pseudomorphic Si₀.₅Ge₀.₅(001)-2×1 on the Si lattice (−2.0% strain), with co-adsorbed H on sites surrounding the reaction site, reaction SiHCl3(g) → SiHCl2* + Cl* (dissociative adsorption; SiHCl2 goes to the Ge atom and Cl to the Si atom) at the two atoms of one dimer (bare Si and bare Ge), periodic surface cell, 2.36 nm² / transition-state theory on HSE06-D3(BJ)//r²SCAN+rVV10 with a ωB97M-V cluster correction (remark: r2SCAN+rVV10 missed its lab check on barriers; a barrierless path may exist; one random arrangement of the alloy) / common logarithm of the rate constant in s⁻¹ for the adsorbed reactant to cross the barrier at 800 °C 9.9 / common logarithm of the rate constant in s⁻¹ for the adsorbed reactant to cross the barrier at 1000 °C 10.2
α-cristobalite SiO2(101) with 4.9 NH2 per nm², reaction N-H* + Zr(NMe2)4 → N-Zr(NMe2)3* + HNMe2 (first ligand exchange), 1.63 nm² cell / transition-state theory on rev-vdW-DF2//r²SCAN+rVV10 (remark: r2SCAN+rVV10 missed its lab check on barriers; the products lie above the transition state; the surface is metastable, as it has a lower form) / common logarithm of the rate constant in s⁻¹ for the adsorbed reactant to cross the barrier at 100 °C 8.4 / common logarithm of the rate constant in s⁻¹ for the adsorbed reactant to cross the barrier at 200 °C 9.4 / common logarithm of the rate constant in s⁻¹ for the adsorbed reactant to cross the barrier at 300 °C 10.1 / common logarithm of the rate constant in s⁻¹ for the adsorbed reactant to cross the barrier at 400 °C 10.5
otherwise hydrogen-covered silicon (001)-(2×1) surface with SB steps in the nonrebonded configuration, reaction CH3* + H* → CH4(g) (recombinative desorption) at two neighbouring atoms of a step's edge (Si-CH3 and Si-H), periodic surface cell, 4.73 nm² / transition-state theory on HSE06-D3(BJ)//r²SCAN+rVV10 (remark: r2SCAN+rVV10 missed its lab check on barriers; a spin crossing wasn't calculated; a state with two lone dangling bonds may have a lower, spin-polarized form) / log10[k(400 °C)/s⁻¹] -8.8 / log10[k(600 °C)/s⁻¹] -3.7 / log10[k(800 °C)/s⁻¹] -0.6 / log10[k(1000 °C)/s⁻¹] 1.6
otherwise adsorbate-free Ge(001)-(2×1), reaction Cl* + H* → HCl(g) (recombinative desorption) at the two atoms of one dimer (Ge-Cl and Sn-H), periodic surface cell, 2.56 nm² / transition-state theory on RPBE//r²SCAN+rVV10 (remark: r2SCAN+rVV10 missed its lab check on barriers; the products lie above the transition state) / log10[k(300 °C)/s⁻¹] 2.3 / log10[k(400 °C)/s⁻¹] 3.9 / log10[k(500 °C)/s⁻¹] 5.1
bare Si(001)-2×1 surface with one Sb atom occupying the closest equivalent top-layer position that has no bond to the site, reaction Si2H6(g) → Si2H5* + H* (dissociative adsorption) at the two atoms of one dimer (bare Si and bare Si), periodic surface cell, 2.36 nm² / transition-state theory on rev-vdW-DF2//r²SCAN+rVV10 (remark: r2SCAN+rVV10 missed its lab check on barriers) / common logarithm of the rate constant in s⁻¹ for the adsorbed reactant to cross the barrier at 800 °C 10.5 / common logarithm of the rate constant in s⁻¹ for the adsorbed reactant to cross the barrier at 1000 °C 10.6
a-Al₂O₃ with 7.2 OH/nm², etch step *Al + *OH + HF(g) + NH3(g) → *Al-F + H2O(g) + NH3(g) (HF turning OH into H2O, with NH3 as the proton's relay), 1.11 nm^2 surface supercell / transition-state theory on RPBE//r²SCAN+rVV10 (remark: not checked against measurements; a barrierless path may exist; one patch of a glass that a learned potential made; the products lie above the transition state; the surface is metastable, as it has a lower form) / lg(k/s⁻¹) at 25 °C, reactant already adsorbed 9.4 / lg(k/s⁻¹) at 250 °C, reactant already adsorbed 10.7 / lg(k/s⁻¹) at 600 °C, reactant already adsorbed 11.5
otherwise clean Ge(001)-2×1, strained by +1.5% in its plane, reaction H* + H* → H2(g) (recombinative desorption) at the two atoms of one dimer (Ge-H and Ge-H), 2.64 nm² cell / transition-state theory on RPBE//r²SCAN+rVV10 (remark: r2SCAN+rVV10 missed its lab check on barriers) / log10[k(300 °C)/s⁻¹] -0.9 / log10[k(400 °C)/s⁻¹] 1.3 / log10[k(500 °C)/s⁻¹] 2.9
clean GaP(110) surface, reaction Te (adatom) + P (top layer) → Te (top layer) + P (adatom) (an adatom's exchange into the top layer), periodic surface cell, 1.25 nm² / transition-state theory on rev-vdW-DF2//r²SCAN+rVV10 (remark: not checked against measurements; a lower path may exist) / log10[k(400 °C)/s⁻¹] 0.0 / log10[k(550 °C)/s⁻¹] 2.3 / log10[k(700 °C)/s⁻¹] 4.0
AlN(101̄0) with Al-NH₂ and N-H surface groups, one on each top Al and N atom, reaction N-H* + SiH(NMe2)3 → N-SiH(NMe2)2* + HNMe2 (first ligand exchange), periodic surface cell, 0.93 nm² / transition-state theory on r²SCAN+rVV10 (remark: this method missed its lab check on barriers; other bonds change too) / common logarithm of the rate constant in s⁻¹ for the adsorbed reactant to cross the barrier at 100 °C -4.2 / common logarithm of the rate constant in s⁻¹ for the adsorbed reactant to cross the barrier at 200 °C -0.7 / common logarithm of the rate constant in s⁻¹ for the adsorbed reactant to cross the barrier at 300 °C 1.5 / common logarithm of the rate constant in s⁻¹ for the adsorbed reactant to cross the barrier at 400 °C 3.1
hydroxylated wurtzite ZnO(0001) surface with a bridging OH density of 5.6 nm⁻², reaction O-H* + WF6 → O-WF5* + HF (first ligand exchange), periodic surface cell, 1.08 nm² / transition-state theory on HSE06-D3(BJ)//r²SCAN+rVV10 (remark: r2SCAN+rVV10 missed its lab check on barriers; a higher saddle may lie on the way; a more strongly bound state lies off this path; other bonds change too; the polar slab has an unscreened field) / common logarithm of the rate constant in s⁻¹ for the adsorbed reactant to cross the barrier at 100 °C -9.8 / common logarithm of the rate constant in s⁻¹ for the adsorbed reactant to cross the barrier at 200 °C -5.2 / common logarithm of the rate constant in s⁻¹ for the adsorbed reactant to cross the barrier at 300 °C -2.3 / common logarithm of the rate constant in s⁻¹ for the adsorbed reactant to cross the barrier at 400 °C -0.2
bare (0001) face of beta-phase Si₃N₄, etch step *NH2 + *NH → *N + NH3(g) (NH3 forming from NH2 and a neighbouring NH; once the site has reacted with 3 HF), 1.50 nm^2 surface supercell / transition-state theory on r²SCAN+rVV10 (remark: not checked against measurements; the initial surface may have a lower form; the products lie above the transition state; the surface is metastable, as it has a lower form) / lg(k/s⁻¹) for passage over the barrier at 25 °C -2.5 / lg(k/s⁻¹) for passage over the barrier at 250 °C 4.3 / lg(k/s⁻¹) for passage over the barrier at 600 °C 8.0
hydrogen-terminated 4H-SiC(0001̄) surface, reaction H* + H* → H2(g) (recombinative desorption) at two neighbouring top atoms (C-H and C-H), periodic surface cell, 0.98 nm² / transition-state theory on HSE06-D3(BJ)//r²SCAN+rVV10 (remark: r2SCAN+rVV10 missed its lab check on barriers; a spin crossing wasn't calculated) / log10[k(1100 °C)/s⁻¹] -2.3 / log10[k(1350 °C)/s⁻¹] 0.3 / log10[k(1600 °C)/s⁻¹] 2.2